{"compound": "SiPb", "space_group": "Ibam, orthorhombic", "system": "lattice parameters set to SiSn values", "method": "DFT-LDA", "remark": "doubtful", "density of states within about 0.2 eV of the Fermi level [states/eV per atom]": 0.482}
{"compound": "LaRu2SiAs", "space_group": "I4mm, tetragonal", "system": "at 2 GPa", "method": "r2SCAN+SOC", "density of states within about 0.2 eV of the Fermi level [states/eV per atom]": 0.420}
{"compound": "La2Al3Si", "space_group": "Pmm2, orthorhombic", "method": "r2SCAN meta-GGA", "electron-phonon coupling constant λ": 0.337, "electrons' mean free path at 300 K [nm]": 6.692}
{"compound": "La3Au", "space_group": "P4/mmm, tetragonal", "method": "rMS-RPBEl", "density of states within about 0.2 eV of the Fermi level [states/eV per atom]": 1.457, "mean Fermi velocity [10⁵ m/s]": 2.962}
{"compound": "MgCd3SSe3", "space_group": "R3m, rhombohedral", "system": "biaxially strained by +2% in the (0001) plane, cell otherwise fixed", "method": "HSE06 hybrid DFT", "remark": "without LO-TO splitting", "highest zone-center phonon [cm-1]": 295}
{"compound": "Rb2ZnSnTe4", "space_group": "I-42m, tetragonal", "system": "lattice parameters set to Rb2ZnGeTe4 values", "method": "r2SCAN meta-GGA", "lowest optical phonon at the zone centre (negative if imaginary) [cm⁻¹]": 47.80}
{"compound": "BaSr5SSe3Te2", "space_group": "Cm, monoclinic", "method": "r2SCAN meta-GGA", "static dielectric constant": 11.5}
{"compound": "hexagonal MoP", "method": "DFT (PBEsol)", "density of states within about 0.2 eV of the Fermi level [states/eV per atom]": 0.387, "mean Fermi velocity [10⁵ m/s]": 6.276, "Drude plasma energy (mean over directions) [eV]": 5.527, "Drude plasma energy (in the basal plane) [eV]": 5.229, "Drude plasma energy (along c) [eV]": 6.081, "resistivity times mean free path, ρλ (mean over directions) [10⁻¹⁶ Ω m²]": 11.12}
{"compound": "B20 PtAl", "system": "-0.8% isotropic strain within the (111) plane", "method": "HSE06 hybrid DFT", "volume [Å³/atom]": 14.3}
{"compound": "Cs2SrMgBi2", "space_group": "P-4m2", "method": "HSE12", "elastic Debye temperature [K]": 124.7}
{"compound": "RbAlSi", "space_group": "P63/mmc, hexagonal", "method": "DFT (PBEsol)", "elastic constant C33 [GPa]": 45.47, "elastic constant C44 [GPa]": 12.77, "Poisson's ratio (Hill average)": 0.219, "longitudinal speed of sound in a polycrystal [km/s]": 4.951, "transverse speed of sound in a polycrystal [km/s]": 2.969, "elastic Debye temperature [K]": 316.0}
{"compound": "TaVNb2W2C6", "space_group": "Amm2", "method": "r2SCAN+rVV10", "formation energy [eV/atom]": -0.38}
{"compound": "SrLi2Al3", "space_group": "P6/mmm, hexagonal", "method": "DFT (PBEsol)", "bulk modulus [GPa]": 44}
{"compound": "PbCdSnS3", "space_group": "P3m1", "method": "HSE03", "calculated band gap [eV]": 0.72}
{"compound": "PtAu", "space_group": "P4/nmm, tetragonal", "system": "superlattice period 2 + 2", "method": "WC+SOC", "density of states within about 0.4 eV of the Fermi level [states/eV per atom]": 0.781}
{"compound": "BaZnO2", "space_group": "Cmcm, orthorhombic", "method": "HSE06 hybrid DFT", "calculated band gap [eV]": 3.87}
{"compound": "Ir4Ga4AlB", "space_group": "C2/m, monoclinic", "method": "BEEF-vdW", "formation energy [eV/atom]": -0.38}
{"compound": "ScPt2Zn3", "space_group": "P6/mmm, hexagonal", "method": "r2SCAN meta-GGA", "density of states within about 0.2 eV of the Fermi level [states/eV per atom]": 0.529}
{"compound": "BaO2", "space_group": "Immm, orthorhombic", "method": "MACE-MPA-0 (machine-learned potential)", "lowest optical phonon at the zone centre (negative if imaginary) [cm⁻¹]": 150.5}
{"compound": "CdMg2S3", "space_group": "I-4m2", "method": "PET-OMAD-S (machine-learned potential)", "bulk modulus [GPa]": 57}
{"compound": "SrCuSn3", "space_group": "I4mm, tetragonal", "method": "HSE06 hybrid DFT", "remark": "without LO-TO splitting", "highest zone-center phonon [cm-1]": 183}
{"compound": "CsRbBi2F8", "space_group": "C2", "method": "PBEsol+D3(BJ)", "remark": "doubtful: it includes the strain energy of another functional's geometry", "formation energy [eV/atom]": -2.59}
{"compound": "Mo2IrNi", "space_group": "Pmmm, orthorhombic", "method": "DFT (PBEsol)", "formation energy [eV/atom]": -0.16}
{"compound": "MgZn3O4", "space_group": "Cmmm", "system": "-0.8% uniaxial strain along [100]", "method": "PET-MAD-S 1.6 (machine-learned potential)", "energy relative to the unstrained cell [meV/atom]": 0.436, "uniaxial stress, positive in tension [GPa]": -1.836}
{"compound": "TaNb2W2Mo", "space_group": "Cmmm, orthorhombic", "method": "HSE06 hybrid DFT", "formation energy [eV/atom]": -0.06}
{"compound": "LaSc2NC2", "space_group": "P-3m1", "method": "MACE-MPA-0 (machine-learned potential)", "remark": "without LO-TO splitting", "highest zone-center phonon [cm-1]": 468}
{"compound": "L10 MnPd", "space_group": "P4/mmm", "method": "HSE06 hybrid DFT", "remark": "not the ground state; without LO-TO splitting", "highest zone-center phonon [cm-1]": 203}
{"compound": "GaAl3P3Sb", "space_group": "Cm, monoclinic", "method": "r2SCAN meta-GGA", "remark": "without LO-TO splitting", "highest zone-center phonon [cm-1]": 423}
{"compound": "Ba2N2I", "space_group": "C2/c", "method": "r2SCAN meta-GGA", "remark": "without LO-TO splitting", "highest zone-center phonon [cm-1]": 1283}
{"compound": "Hg2MoWO8", "space_group": "C2, monoclinic", "method": "DFT (PBEsol)", "electron effective mass [m_e]": 0.79}
{"compound": "PS", "space_group": "C2/c, monoclinic", "method": "HSE06+D3", "calculated band gap [eV]": 3.17}
{"compound": "cubic BaCl2", "space_group": "Fm-3m", "method": "HSE06+BSE", "binding energy of the lowest direct exciton [eV]": 0.963, "refractive index at 589 nm with excitons": 1.888, "measured": "BaCl2 (monoclinic): refractive index = 1.7361 (anisotropic crystal)"}